Computed values

Task: estimate the DD-RSH-CAM (Thomas-Fermi range) result for amorphous In-Ta oxide (In:Ta = 5:1) (remark: a learned potential made the glass; not checked against measurements; this method's gaps are too wide, to judge by measurements on In-Ga-Zn oxides; larger cells give narrower gaps).
Answer: calculated gap with tail states 3.98 eV